| Crystal | Space group | Theory | Result |
|---|---|---|---|
| W2IrNi | Pmmm | revTPSS | density of states within about 0.2 eV of the Fermi level 0.694 states/eV per atom; mean Fermi velocity 4.021 10⁵ m/s |
| Cu2GaInO4 | P-3m1, No. 164 | PBE+D3 | calculated smallest direct gap 0.871 eV |